Computed values

lanthanum yttriate (#187) ((0001) biaxial strain, ε = -1.6%) was studied in HSE06, where its lattice strain perpendicular to the (0001) planes equals 0.479 %.
Within MACE-MPA-0 (machine-learned potential), CrAu2Ni (#119) (uniaxial [110] strain of -3.6%) is found to have a volume per atom of 15.2 A^3/atom.